Simulation summary

Within DFT-r2SCAN, a neutral O vacancy in bixbyite In2O3 (Ia-3) (40-atom cell) is found to have a mean outward shift of the defect site's first shell of neighbours of -0.023 Å and a largest shift of a host atom of 0.146 Å.
Within DFT-r2SCAN, ordered Hf0.25Zr0.75Se2 (C222) is found to have a formation energy of -1.4 eV per atom.
The (11-20) surface of InAlCTe (R3m) (7.7 Å film) was studied in DFT (LDA) (remark: doubtful: it includes the strain energy of another functional's geometry), where its surface energy equals 0.9 J/m².
A Fe atom occupying a Ni lattice site (Fe_Ni) in NiPtSi2 (Pmn21) (25% Fe doping) was studied in DFT-r2SCAN, where its density of states within about 0.4 eV of the Fermi level equals 0.272 states/eV per atom.
An atomically thin sheet of rhombohedral S2W (2-layer) was studied in DFT-PBE, where its theoretical smallest direct gap equals 1.842 eV. Measurements on bulk S2W (3R, R3m) find a smallest direct gap of 2.06 eV (77 K, A exciton transition energy, exciton binding not added).
A Cd atom occupying an In lattice site (Cd_In) (site 2 of 3) in ordered In0.75Ga0.25Te (P3m1) (16.7% Cd doping) was studied in DFT-r2SCAN (remark: doubtful), where its net spin moment of the cell equals 0.132 μB and its largest spin moment on one atom equals 0.020 μB.
Cd2NF (R-3m) was studied in DFT-PBEsol, where its volume equals 14 Å³ per atom.
Within DFT-HSE06, the (11-20) surface of B2NP (R3m) (7.2 Å film) is found to have an electron affinity of 4.4 eV.